DFT results

Cd4Se3Te [R3m], (11-20)-oriented surface, 4.4 Å thin film by PET-OMat-S (machine-learned potential) -> surface formation energy 0.2 J/m2
LiRhSe2 [P-3m1], neutral Ar in an interstitial position, supercell of 36 atoms by MGGAC -> strong-absorption onset (α = 10 μm⁻¹) 1.520 eV, R at 589 nm 39.85 %, k (589 nm) 1.519, refractive index n (λ = 193 nm) 2.054
Sr3Cu2Zn2Sb4 [P-3m1], Mg at the Cu position, sublattice concentration 1/8 by HSE -> calculated E_gap (HOMO-LUMO) 0.000 eV
K2Rb3AuO2Te [Pmm2] by r²SCAN (remark: doubtful) -> harmonic average of the effective mass of holes over crystal directions 2.080 m_0